Calculated properties

1. WN (space group Pm3̄m, #221), zinc at an interstitial site (Znᵢ): RPBE on r2SCAN geometries (remark: not checked against measurements) solution energy (against bulk Zn) 1.94 eV
2. AlNi (space group Pm3̄m, #221), Al vacancy at an APB lying on the (110) plane, 1/2[11̄1] shift, after a sideways translation away from the ideal geometry: RPBE on r2SCAN geometries (remark: not checked against measurements) segregation energy (on the site nearest the fault plane, negative if bound) -0.195 eV